{"formula": "LiMo2SbO8(20-1) slab", "sg": "#15", "case": "outermost layer O, subsurface a half-occupied layer of Sb and 2 O, from the bulk band edges", "xc": "r²SCAN", "electron affinity [eV]": 5.05}
{"formula": "olivine-type Mg2SiS4(121) slab", "case": "outermost layer S, subsurface 2 S", "xc": "r²SCAN", "filled surface states above valence top [eV]": 0.46, "empty surface states below conduction bottom [eV]": 0.32, "tensile surface stress averaged over directions [N/m]": 0.6}